Computed values

Compound, System, Method, Remark, Si 2p core-level shift relative to the same atom in the defect-free structure [eV], "Si 2p chemical shift due to initial-state effects, relative to the same atom in the defect-free system [eV]", Final-state (screening) contribution to the Si 2p binding energy shift relative to the same atom in the defect-free structure [eV]
SiO2-covered Si(001) (model #3), "Si atom (bonded to 1 O at 1.64 Å and 3 Si at 2.30 to 2.37 Å; bonded to the added O; 0.8 Å into the Si from the interface) at a Si dangling bond (backed by three Si, a centre of the Pb family) with added OH (charge 0; 0.3 Å into the Si from the interface) in a stack", PBEsol ΔSCF on HSE06 geometries, atoms' shifts narrowly missed their lab check; one small model of the interface; includes a wider rearrangement of the stack; atoms move off their sites; the frozen core made Si's shifts 12% too large in test molecules, 0.50, 0.40, 0.10